Simulation summary

Li2HgSiO4 in I-42m, No. 121 / DFT-r2SCAN / theoretical density 5.75 g/cm³ / crystal binding energy relative to isolated atoms 4.59 eV atom⁻¹
1T-ZrS2 / r2SCAN+rVV10 / theoretical density 3.76 g/cm³ / energy above the lowest-energy combination of other phases -55 meV per atom / crystal binding energy relative to isolated atoms 5.84 eV atom⁻¹; vs experimental value: density = 3.82 g/cm³ (hexagonal, theoretical density), cohesive energy = 5.98 eV per atom (heats of formation)
Sn3SeS2 in P31, No. 144 / DFT-r2SCAN / theoretical density 5.23 g/cm³ / energy above the lowest-energy combination of other phases 76 meV per atom / crystal binding energy relative to isolated atoms 3.44 eV atom⁻¹
WOBr3 in C2/m, No. 12 / DFT-r2SCAN / theoretical density 5.41 g/cm³ / energy above the lowest-energy combination of other phases -9 meV per atom / crystal binding energy relative to isolated atoms 4.05 eV atom⁻¹; vs experimental value: WOBr3 (phase not stated): density = 5.87 g/cm³
Mg2Pb in Pnma / DFT-r2SCAN / theoretical density 5.73 g/cm³ / energy above the lowest-energy combination of other phases 65 meV per atom / crystal binding energy relative to isolated atoms 2.19 eV atom⁻¹ / electronic DOS g(EF) 0.24 per eV per atom; vs experimental value: Mg2Pb (antifluorite, Fm-3m): density = 5.1 g/cm³
Na2Si2O5 in Ccc2 / r2SCAN+rVV10 / theoretical density 2.48 g/cm³ / energy above the lowest-energy combination of other phases 22 meV per atom / crystal binding energy relative to isolated atoms 5.64 eV atom⁻¹; vs experimental value: Na2Si2O5 (low-temperature form, P21/c): density = 2.57 g/cm³
MgNi2B2 in I4/mmm, No. 139 / DFT-r2SCAN / theoretical density 5.55 g/cm³ / energy above the lowest-energy combination of other phases 86 meV per atom / crystal binding energy relative to isolated atoms 4.93 eV atom⁻¹ / electronic DOS g(EF) 0.59 per eV per atom
LaPdSb in P63mc, No. 186 / r2SCAN+rVV10 / theoretical density 8.09 g/cm³ / energy above the lowest-energy combination of other phases -96 meV per atom / crystal binding energy relative to isolated atoms 5.09 eV atom⁻¹ / electronic DOS g(EF) 0.13 per eV per atom
Ag2ZnTeI2 in P3m1 / r2SCAN+rVV10 / theoretical density 5.73 g/cm³ / energy above the lowest-energy combination of other phases 54 meV per atom / crystal binding energy relative to isolated atoms 2.56 eV atom⁻¹
SrZn2 in Imma / DFT-PBEsol / theoretical density 5.37 g/cm³ / electronic DOS g(EF) 0.56 per eV per atom
Ba2MgF6 in P-3m1 / DFT-r2SCAN / theoretical density 5.34 g/cm³ / energy above the lowest-energy combination of other phases 7 meV per atom / crystal binding energy relative to isolated atoms 5.30 eV atom⁻¹
NaCa2N in P63/mmc, No. 194 / DFT-r2SCAN / theoretical density 1.80 g/cm³ / crystal binding energy relative to isolated atoms 3.17 eV atom⁻¹ / electronic DOS g(EF) 0.313 per eV per atom
LiAlSiSe4 in I222, No. 23 / r2SCAN+rVV10 / theoretical density 3.54 g/cm³ / energy above the lowest-energy combination of other phases 32 meV per atom / crystal binding energy relative to isolated atoms 3.89 eV atom⁻¹
SrZnF4 in I41/a, No. 88 / DFT-r2SCAN / theoretical density 4.41 g/cm³ / energy above the lowest-energy combination of other phases 17 meV per atom / crystal binding energy relative to isolated atoms 4.53 eV atom⁻¹
layered LiNbO2 / r2SCAN+rVV10 / theoretical density 5.80 g/cm³ / energy above the lowest-energy combination of other phases -124 meV per atom / crystal binding energy relative to isolated atoms 6.18 eV atom⁻¹
CaLaO(BO3) in P-62m, No. 189 / DFT-r2SCAN / theoretical density 4.43 g/cm³ / energy above the lowest-energy combination of other phases 74 meV per atom / crystal binding energy relative to isolated atoms 6.62 eV atom⁻¹
ScH3 in Pm-3n, No. 223 / DFT-r2SCAN / theoretical density 2.89 g/cm³ / energy above the lowest-energy combination of other phases 104 meV per atom / crystal binding energy relative to isolated atoms 3.26 eV atom⁻¹
CaPdSi3 in I4mm, No. 107 / DFT-r2SCAN / theoretical density 4.36 g/cm³ / energy above the lowest-energy combination of other phases 45 meV per atom / crystal binding energy relative to isolated atoms 4.56 eV atom⁻¹ / electronic DOS g(EF) 0.29 per eV per atom
CaMg4In5 in P4/m, No. 83 / DFT-r2SCAN / theoretical density 4.99 g/cm³ / energy above the lowest-energy combination of other phases 42 meV per atom / crystal binding energy relative to isolated atoms 2.32 eV atom⁻¹ / electronic DOS g(EF) 0.37 per eV per atom
Ga2Te3 in Cc, No. 9 / r2SCAN+rVV10 / theoretical density 5.56 g/cm³ / energy above the lowest-energy combination of other phases -4 meV per atom / crystal binding energy relative to isolated atoms 3.10 eV atom⁻¹; vs experimental value: Ga2Te3 (F-43m): cohesive energy = 3.04 eV per atom (heats of formation); Ga2Te3 (sphalerite, F-43m): density = 5.75 g/cm³
Li2Mg4Hf9N14 in P-3m1, No. 164 / r2SCAN+rVV10 / theoretical density 9.96 g/cm³ / energy above the lowest-energy combination of other phases 34 meV per atom / crystal binding energy relative to isolated atoms 6.49 eV atom⁻¹ / electronic DOS g(EF) 0.10 per eV per atom
MgPtI6 in R-3, No. 148 / optB86b-vdW / theoretical density 6.11 g/cm³ / energy above the lowest-energy combination of other phases 95 meV per atom
LiRuAs in P4/nmm, No. 129 / DFT-r2SCAN / theoretical density 6.17 g/cm³ / energy above the lowest-energy combination of other phases -70 meV per atom / crystal binding energy relative to isolated atoms 4.17 eV atom⁻¹ / electronic DOS g(EF) 0.31 per eV per atom
Be2AlB2 in P-3m1, No. 164 / DFT-r2SCAN / theoretical density 2.36 g/cm³ / energy above the lowest-energy combination of other phases 427 meV per atom / crystal binding energy relative to isolated atoms 4.37 eV atom⁻¹ / electronic DOS g(EF) 0.28 per eV per atom